| Formula | Space group | System | Theory | Average volume per atom [A^3/atom] |
|---|---|---|---|---|
| SiSn | P-6m2 | at 2 GPa | r2SCAN | 26.3 |